Crystal	Symmetry	Case	Theory	VBM depth below vacuum [eV]
KNaF2	R-3m	(11-20) surface, 8.7 Å film	HSE06@PBE	7.63